First-principles data

* Sb for Si in plane 1 (site 4, with 2 Ti and 2 Si as neighbours) at a contact of amorphous Ti0.50Si0.50 on Si, sample 8: a tunnelling model on r2SCAN (VASP, relaxed, spin orbit: False) decimal logarithm of the specific contact resistivity in ohm cm² -9.34
* In_Si impurity at film site 1 in wide sample 5 of the Si/a-Ti0.50Si0.50 interface (local coordination 3 Ti + 3 Si): a tunnelling model on r2SCAN (VASP, unrelaxed, spin orbit: False) decimal logarithm of the specific contact resistivity in ohm cm² -8.94
* B for Si in plane 3 (site 1, with 4 Si as neighbours) at a contact of amorphous Ti0.33Si0.67 on Si, sample 1: a tunnelling model on r2SCAN (VASP, relaxed) decimal logarithm of the specific contact resistivity in ohm cm² -9.30
* Sb-for-Si substitution at plane 4, site 1 (4-fold coordinated by Si) in a-Mo0.33Si0.67-on-Si contact sample 2: a tunnelling model on r2SCAN (VASP, relaxed) decimal logarithm of the specific contact resistivity in ohm cm² -9.54
* sulfur impurity occupying silicon site 6 in plane 4, surrounded by 4 Si, at an amorphous Ti0.50Si0.50 contact on silicon (wide sample 8): a tunnelling model on HSE06 + spin-orbit coupling decimal logarithm of the specific contact resistivity in ohm cm² -9.33
* arsenic impurity occupying silicon site 1 in plane 4, surrounded by 4 Si, at an amorphous Ti0.50Si0.50 contact on silicon (wide sample 8): a tunnelling model on r2SCAN (VASP, relaxed) decimal logarithm of the specific contact resistivity in ohm cm² -9.31
* As-on-Si substitution with 4 Co and 1 Si neighbours in the film of the a-Co0.50Si0.50-on-Si contact (site 4, sample 2): a tunnelling model on r2SCAN (VASP, unrelaxed) decimal logarithm of the specific contact resistivity in ohm cm² -8.81
* B-for-Si substitution at plane 3, site 1 (4-fold coordinated by Si) in a-Ni0.50Si0.50-on-Si contact sample 1: a tunnelling model on r2SCAN (VASP, relaxed) decimal logarithm of the specific contact resistivity in ohm cm² -9.32
* aluminum incorporated on the silicon site surrounded by 1 Ti, 2 Ge and 2 Si (plane 1, site 2) in sample 2 of Si0.5Ge0.5 contacted with amorphous Ti0.33(Si,Ge)0.67: a tunnelling model on HSE06 + spin-orbit coupling decimal logarithm of the specific contact resistivity in ohm cm² -9.13
* interstitial Al in the amorphous film of an a-Ti0.50Si0.50/Si contact (site 1, 2 Ti and 6 Si neighbors, wide sample 3): a tunnelling model on HSE06 + spin-orbit coupling decimal logarithm of the specific contact resistivity in ohm cm² -8.06
* Sn for Si in plane 2 (site 1, with 4 Si as neighbours) at a contact of amorphous Pt0.50Si0.50 on Si, sample 2: a tunnelling model on HSE06 + spin-orbit coupling decimal logarithm of the specific contact resistivity in ohm cm² -8.51
* Ga-for-Si substitution at plane 3, site 1 (4-fold coordinated by Si) in a-Ti0.50Si0.50-on-Si contact sample 1: a tunnelling model on HSE06 + spin-orbit coupling decimal logarithm of the specific contact resistivity in ohm cm² -8.50
* Sn in a void on the film side of the a-Ti0.33Si0.67/Si interface (sample 3, site 2, coordinated by 2 Ti and 6 Si): a tunnelling model on HSE06 + spin-orbit coupling (our DFT code) decimal logarithm of the specific contact resistivity in ohm cm² -9.01
* P_Si in the film at the a-Ti0.50(Si,Ge)0.50/Si0.5Ge0.5 interface (sample 12, site 6, neighbors: 4 Ti, 1 Ge, 1 Si): a tunnelling model on r2SCAN (our DFT code, unrelaxed) decimal logarithm of the specific contact resistivity in ohm cm² -8.87
* Ga-on-Si substitution with 7 Ni and 2 Si neighbours in the film of the a-Ni0.50Si0.50-on-Si contact (site 10, sample 3): a tunnelling model on r2SCAN (VASP, relaxed) decimal logarithm of the specific contact resistivity in ohm cm² -9.22
* S-on-Ge substitution with 2 Ni and 3 Ge neighbours in the film of the a-Ni0.50Ge0.50-on-Ge contact (site 2, sample 3): a tunnelling model on HSE06 + spin-orbit coupling decimal logarithm of the specific contact resistivity in ohm cm² -9.15
* P-for-Si substitution at plane 3, site 1 (4-fold coordinated by Si) in a-Ti0.33Si0.67-on-Si contact sample 3: a tunnelling model on HSE06 + spin-orbit coupling decimal logarithm of the specific contact resistivity in ohm cm² -9.45
* Se-for-Si substitution at plane 2, site 2 (4-fold coordinated by Si) in a-Ni0.50Si0.50-on-Si contact sample 4: a tunnelling model on HSE06 + spin-orbit coupling decimal logarithm of the specific contact resistivity in ohm cm² -9.21
* B for Si in plane 3 (site 1, with 4 Si as neighbours) at a contact of amorphous Hf0.50Si0.50 on Si, sample 1: a tunnelling model on r2SCAN (VASP, relaxed, spin orbit: False) decimal logarithm of the specific contact resistivity in ohm cm² -9.29
* B for Ge in plane 3 (site 3, with 2 Ge and 2 Si as neighbours) at a contact of amorphous Ti0.50(Si,Ge)0.50 on Si0.5Ge0.5, sample 3: a tunnelling model on HSE06 + spin-orbit coupling decimal logarithm of the specific contact resistivity in ohm cm² -9.21
* substitutional Ga on Ge site 5 of plane 5, with 3 Ge and 1 Si nearest neighbors, in wide sample 3 of an amorphous Ti0.50(Si,Ge)0.50 contact to Si0.5Ge0.5: a tunnelling model on HSE06 + spin-orbit coupling decimal logarithm of the specific contact resistivity in ohm cm² -9.15
* P-for-Si substitution at plane 5, site 3 (4-fold coordinated by Si) in a-Co0.50Si0.50-on-Si contact sample 2: a tunnelling model on r2SCAN (VASP, relaxed) decimal logarithm of the specific contact resistivity in ohm cm² -9.50
* Sb for Ge in plane 4 (site 3, with 1 Ge and 3 Si as neighbours) at a contact of amorphous Ti0.50(Si,Ge)0.50 on Si0.5Ge0.5, sample 2: a tunnelling model on r2SCAN (VASP, relaxed, spin orbit: False) decimal logarithm of the specific contact resistivity in ohm cm² -9.49
* P-on-Si substitution with 1 Ni and 3 Si neighbours in the film of the a-Ni0.50Si0.50-on-Si contact (site 1, sample 3): a tunnelling model on r2SCAN (VASP, relaxed) decimal logarithm of the specific contact resistivity in ohm cm² -8.89